First-principles data

Within DFT (PBEsol), a Na2O2(11-20) slab in P-62m is found to have a surface formation energy of 0.55 J/m^2.
Within r2SCAN+rVV10, CaO6Ru2 in P-31m is found to have a G-modulus of 50 GPa and a Young's modulus E of 132 GPa.